Calculated properties

[GW (G0W0@PBE)] gold monobromide [P42/ncm]: calculated band gap Eg = 2.55 eV
[PET-OMAD-S+D3(BJ) (machine-learned potential)] In4S3Se [P1], (001) plane strained biaxially by +1.5%: average volume per atom = 22.4 Å3/atom
[PBEsol] CdSe4TiZn [I-4], (001) plane strained biaxially by -1.5%: harmonic mean of the directional hole effective masses = 0.662 m_0, strain energy = 2.105 meV atom⁻¹, ⟨σ∥⟩ (tension positive) = -0.819 GPa
[PBEsol] Ga3InN6Y2 [P31m]: average volume per atom = 14.2 Å3/atom